Q: What does evGW0@r2SCAN give for an atomically thin sheet of orthorhombic AgHS (Aem2, #39) (1 layer)?
A: The calculated band gap is 4.05 eV.

Q: What does rVV10 give for a F-on-S substitution (site 2 of 3) in trigonal Ta$_{2}$Hf$_{3}$S$_{3}$Se$_{7}$ (P3m1, #156) (1 in 9)?
A: The density of states within about 0.4 eV of the Fermi level is 0.395 states/eV per atom.